## B2 CoFe (Pm-3m)
DFT (LDA) results
D(E) averaged from about 0.2 eV below to about 0.2 eV above EF: 0.903 states/eV per atom
⟨vF⟩: 3.351 10⁵ m/s
spin polarisation of the electronic states near the Fermi level: -64.57 %
largest local magnetic moment (spin contribution): 2.705 Bohr magnetons
lab value: ordered moment = 3.05 μB (ordered CsCl type, for Fe, approximate)

## RhMn (P4/mmm)
WC results
remark: not the ground state
D(E) averaged from about 0.2 eV below to about 0.2 eV above EF: 1.003 states/eV per atom
⟨vF⟩: 4.912 10⁵ m/s
spin polarisation of the electronic states near the Fermi level: 24.71 %
largest local magnetic moment (spin contribution): 1.212 Bohr magnetons
lab value: ordered moment = 2.3 μB (tetragonal CuAu (L1_0) type, for Mn, 77 K, neutron diffraction)

## tetragonal bismuth(III) oxychloride (P4/nmm, #129), +2% axial strain in the [001] direction
r²SCAN+D4 results
E_strain: 0.625 meV atom⁻¹
uniaxial tensile stress (negative in compression): 0.698 GPa

## tetragonal rutile vanadium(IV) oxide, +2% isotropic strain within the (001) plane
DFT-PBEsol results
lattice parameter along the a axis: 4.631 Å
lattice constant c: 2.767 Å
density ρ: 4.643 g/cm^3
average nearest-neighbour interatomic distance: 1.909 Å
minimum first-shell coordination distance d_min of O: 1.909 Å
maximum first-shell bond length around oxygen: 1.959 Å
lab value: unstrained VO2 (C4 (rutile type), P42/mnm): density = 4.65 g/cm³; unstrained VO2 (rutile, P42/mnm): a = 4.54 Å (X-ray diffraction)